Q: What does r2SCAN give for In_Sb in BaSbAs2 (C2/m) (1 in 8)?
A: The density of states within about 0.4 eV of the Fermi energy is 0.172 states/eV per atom.